indium substituting for aluminum near the interface of amorphous Al2O3 on amorphous InGaZnO4, 4-coordinated site (all O) in amorphous Al2O3, 0.8 Å away from interface 1 by HSE06 (remark: one site in one model; shallow levels aren't counted) -> charge state stable throughout the band gap of amorphous InGaZnO4 0.00 e
amorphous indium-zinc oxide (5:1 In:Zn), In atom (bonded to 5 O at 2.10 to 2.29 Å), non-defective cell, melt-quench realization 2 by r2SCAN (remark: such values missed their lab check, which had only other elements; a learned potential made the glass) -> ¹¹⁵In quadrupole coupling C_Q (eQV_zz/h) -148 MHz, EFG asymmetry parameter η 0.69